(2/3 ML I + 1/3 ML H)/Si(111) under an applied strain of −1% / LDA / grafting energy: -0.484 eV per site